Pb7S4Se3 (No. 1) by HISS+SOC => calculated width of the largest electronic gap close to EF 0.390 eV, calculated HOMO-LUMO energy gap ΔEHL 0.390 eV
Mo3VS6Se2 (No. 187), sulfur-site antimony (site 2 of 3), 1 out of 18 by rVV10 => substitution energy E_sub 2.4 eV
Mg2Pb3S5 (No. 12) by BEEF-vdW => calculated width of the largest electronic gap close to EF 0.540 eV, calculated HOMO-LUMO energy gap ΔEHL 0.540 eV
In6Ga2TeSe7, two-dimensional structure by r2SCAN => unit-cell edge length a 4.010 Å, lattice constant b 13.89 Å, thickness t measured between outermost atomic centres 5.396 Å
Y2VIr3 (No. 166), neutral iridium vacancy, periodic cell with 24 atoms by HISS+SOC => DOS near EF (about ±0.4 eV) 0.412 states/eV per atom
ZrWSi (No. 62), (0 0 1) surface, 8.2 Å slab by r2SCAN => work function 4.1 eV
CdBr2 (P63mc) by r2SCAN+D3(BJ) => mean atomic volume 29 Å3/atom
fergusonite LuNbO4, oxygen-site sulfur (3-fold site), 1 out of 16 by HSE06 => unit-cell edge length a 7.123 Å, lattice constant b 11.13 Å, c lattice constant 5.105 Å, average distance from the impurity site to its closest neighbour 2.331 Å, relative variation of the volume per atom 5.089 %